Simulation summary

At the ωB97M-V without VV10//ωB97X-D3(BJ) level, gaseous GaMe2(iPr) (name: isopropyldimethylgallium) shows a permanent dipole moment of 0.17 D.

According to PBE0-D3(BJ), gaseous WCl5(SH) has a permanent dipole moment of 1.48 D, an energy of the highest occupied molecular orbital of -8.22 eV, a calculated HOMO–LUMO gap of 3.28 eV, an E_ZPVE of 44.1 kJ/mol, a standard molar entropy at 298 K of 447 J/(mol K) and a harmonic wavenumber of the strongest infrared band of 369 cm-1.

According to ωB97M-V without VV10//ωB97X-D3(BJ), gaseous CH2I (name: iodomethyl radical) has a permanent dipole moment of 0.70 D.

According to PBE0-D3(BJ), gaseous TaH(OEt)4 has a permanent dipole moment of 0.85 D, an energy of the highest occupied molecular orbital of -7.20 eV, a calculated HOMO–LUMO gap of 7.01 eV, an E_ZPVE of 758.9 kJ/mol, a standard molar entropy at 298 K of 605 J/(mol K) and a harmonic wavenumber of the strongest infrared band of 1181 cm-1.

At the PBE0-D3(BJ) level, gaseous Mg(NEt2)2 shows a permanent dipole moment of 0.00 D, an energy of the highest occupied molecular orbital of -5.26 eV, a calculated HOMO–LUMO gap of 4.88 eV, an E_ZPVE of 720.4 kJ/mol, a standard molar entropy at 298 K of 525 J/(mol K) and a harmonic wavenumber of the strongest infrared band of 2925 cm-1.

At the scalar-relativistic r²SCAN level, an isolated neutral Li–Te atom pair (lowest electronic state found, positive if the Te end is positive) shows a dipole at 0.1 Å internuclear separation of 2.26 D, a dipole at 0.125 Å internuclear separation of 2.36 D, a dipole at 0.15 Å internuclear separation of 1.93 D, a dipole at 0.2 Å internuclear separation of -0.40 D, a dipole at 0.25 Å internuclear separation of -0.29 D and a dipole at 0.3 Å internuclear separation of -0.39 D.

At the ωB97M-V without VV10//ωB97X-D3(BJ) level, gaseous WCp2H (name: bis(cyclopentadienyl)hydridotungsten) shows a permanent dipole moment of 1.08 D.

At the ωB97M-V without VV10//ωB97X-D3(BJ) level, gaseous RuF(NH2) (name: amidofluororuthenium) shows a permanent dipole moment of 3.13 D.

According to rev-vdW-DF2, gaseous GeH4 (from the crystal with space group P212121, 4 formula units per primitive cell) has a permanent dipole moment of 0.00 D and a smallest harmonic vibrational wavenumber ν̃_min of 792 cm-1.

According to ωB97M-V without VV10//ωB97X-D3(BJ), gaseous SiMe3(NEt2) (name: (diethylamino)trimethylsilane) has a permanent dipole moment of 0.40 D.

According to rev-vdW-DF2, gaseous AlC5H12N, the monomer of Al2(C5H10N)2H4 (C5H10N has SMILES C1CC[N-]CC1) (from the crystal with space group P21/c, 2 formula units per primitive cell) has a permanent dipole moment of 1.29 D and a smallest harmonic vibrational wavenumber ν̃_min of 92 cm-1.

According to PBE0-D3(BJ), gaseous Sn(iPr-fmd)2 (iPr-fmd: N,N'-diisopropylformamidinato) has a permanent dipole moment of 1.12 D, an energy of the highest occupied molecular orbital of -5.86 eV, a calculated HOMO–LUMO gap of 5.62 eV, an E_ZPVE of 1135.1 kJ/mol, a standard molar entropy at 298 K of 699 J/(mol K) and a harmonic wavenumber of the strongest infrared band of 1648 cm-1.

At the PBE0-D3(BJ) level, gaseous GeMe3(dmp) (dmp: 3-dimethylaminopropyl) shows a permanent dipole moment of 0.61 D, an energy of the highest occupied molecular orbital of -6.20 eV, a calculated HOMO–LUMO gap of 5.94 eV, an E_ZPVE of 729.3 kJ/mol, a standard molar entropy at 298 K of 521 J/(mol K) and a harmonic wavenumber of the strongest infrared band of 2935 cm-1.

According to rev-vdW-DF2, gaseous Ti(NO3)4 (from the crystal with space group P21/c, 4 formula units per primitive cell) has a permanent dipole moment of 0.00 D, a smallest harmonic vibrational wavenumber ν̃_min of 56 cm-1 and a mean r(Ti–O) of 2.087 Å.

At the ωB97M-V without VV10//ωB97X-D3(BJ) level, gaseous PMe2 (name: dimethylphosphorus) shows a permanent dipole moment of 1.42 D.

At the ωB97M-V without VV10//ωB97X-D3(BJ) level, gaseous MoCp(allyl) (name: (allyl)(cyclopentadienyl)molybdenum) (remark: a ground state's spin is unsure) shows a permanent dipole moment of 1.74 D.

According to scalar-relativistic r²SCAN, an isolated neutral Ni–Ga atom pair (lowest electronic state found, positive if the Ga end is positive) has a dipole at 1.2 Å internuclear separation of 0.80 D, a dipole at 1.3 Å internuclear separation of 0.65 D, a dipole at 1.4 Å internuclear separation of 0.45 D, a dipole at 1.5 Å internuclear separation of 0.24 D, a dipole at 1.6 Å internuclear separation of 0.03 D and a dipole at 1.8 Å internuclear separation of -0.33 D.

According to PBE0-D3(BJ), gaseous SeH(NEtMe) has a permanent dipole moment of 1.39 D, an energy of the highest occupied molecular orbital of -6.65 eV, a calculated HOMO–LUMO gap of 6.35 eV, an E_ZPVE of 310.4 kJ/mol, a standard molar entropy at 298 K of 354 J/(mol K) and a harmonic wavenumber of the strongest infrared band of 2966 cm-1.

According to ωB97M-V without VV10//ωB97X-D3(BJ), gaseous NbO2 (name: niobium dioxide) has a permanent dipole moment of 5.60 D.

According to scalar-relativistic r²SCAN, an isolated neutral Kr–Re atom pair (lowest electronic state found, positive if the Re end is positive) has a dipole at 0.8 Å internuclear separation of -1.84 D, a dipole at 0.9 Å internuclear separation of -1.06 D, a dipole at 1 Å internuclear separation of -1.47 D, a dipole at 1.1 Å internuclear separation of -1.12 D, a dipole at 1.2 Å internuclear separation of -0.72 D and a dipole at 1.3 Å internuclear separation of -0.56 D.

At the ωB97M-V without VV10//ωB97X-D3(BJ) level, gaseous BMeF (name: fluoro(methyl)boron) shows a permanent dipole moment of 1.45 D.

At the ωB97X-D3(BJ) level, gaseous Pt(MeCp)(SiH3)(CH3)2 shows a total dipole moment of 2.37 D.

At the scalar-relativistic r²SCAN level, an isolated neutral Li–Cs atom pair (lowest electronic state found, positive if the Cs end is positive) shows a dipole at 0.8 Å internuclear separation of 1.13 D, a dipole at 0.9 Å internuclear separation of 2.06 D, a dipole at 1 Å internuclear separation of 2.70 D, a dipole at 1.1 Å internuclear separation of 3.23 D, a dipole at 1.2 Å internuclear separation of 3.74 D and a dipole at 1.3 Å internuclear separation of 4.18 D.

At the ωB97X-D3(BJ) level, gaseous Ta(C2H5)Cl4 shows a total dipole moment of 1.88 D.

According to ωB97M-V without VV10//ωB97X-D3(BJ), gaseous AlMe2Ph (name: dimethyl(phenyl)aluminium) has a permanent dipole moment of 0.02 D.

At the PBE0-D3(BJ) level, gaseous Sc(NHMe)3 shows a permanent dipole moment of 0.43 D, an energy of the highest occupied molecular orbital of -6.01 eV, a calculated HOMO–LUMO gap of 5.02 eV, an E_ZPVE of 417.8 kJ/mol, a standard molar entropy at 298 K of 455 J/(mol K) and a harmonic wavenumber of the strongest infrared band of 2984 cm-1.

At the PBE0-D3(BJ) level, gaseous TaF5(NCMe) (NCMe: acetonitrile) shows a permanent dipole moment of 8.39 D, an energy of the highest occupied molecular orbital of -10.80 eV, a calculated HOMO–LUMO gap of 9.13 eV, an E_ZPVE of 152.9 kJ/mol, a standard molar entropy at 298 K of 447 J/(mol K) and a harmonic wavenumber of the strongest infrared band of 645 cm-1.

At the PBE0-D3(BJ) level, gaseous InMeF2 shows a permanent dipole moment of 4.66 D, an energy of the highest occupied molecular orbital of -9.25 eV, a calculated HOMO–LUMO gap of 7.45 eV, an E_ZPVE of 102.7 kJ/mol, a standard molar entropy at 298 K of 332 J/(mol K) and a harmonic wavenumber of the strongest infrared band of 587 cm-1.

According to PBE0-D3(BJ), gaseous SiF3(hmds) (hmds: bis(trimethylsilyl)amido) has a permanent dipole moment of 3.07 D, an energy of the highest occupied molecular orbital of -7.69 eV, a calculated HOMO–LUMO gap of 7.30 eV, an E_ZPVE of 630.1 kJ/mol, a standard molar entropy at 298 K of 599 J/(mol K) and a harmonic wavenumber of the strongest infrared band of 1049 cm-1.

According to ωB97X-D3(BJ), gaseous PtCl(CO)2 has a total dipole moment of 3.62 D.

According to scalar-relativistic r²SCAN, an isolated neutral Si–La atom pair (lowest electronic state found, positive if the La end is positive) has a dipole at 1.2 Å internuclear separation of 3.76 D, a dipole at 1.3 Å internuclear separation of 4.00 D, a dipole at 1.4 Å internuclear separation of 3.41 D, a dipole at 1.5 Å internuclear separation of 3.34 D, a dipole at 1.6 Å internuclear separation of 3.74 D and a dipole at 1.8 Å internuclear separation of 3.94 D.

According to ωB97M-V without VV10//ωB97X-D3(BJ), gaseous SiOF2 (name: difluorooxosilicon) has a permanent dipole moment of 2.43 D.